DFT results

crystal & space group & system & theory & highest power factor over relaxation time (300 K) [×10¹⁰ W/(m K² s)] & highest power factor over relaxation time (600 K) [×10¹⁰ W/(m K² s)] & highest power factor over relaxation time (900 K) [×10¹⁰ W/(m K² s)] \\
\hline
rhombohedral Ba$_2$LaSbO$_6$ & R-3, #148 & holes in the valence band & HSE06 with spin–orbit coupling & 24 & 27 & 32 \\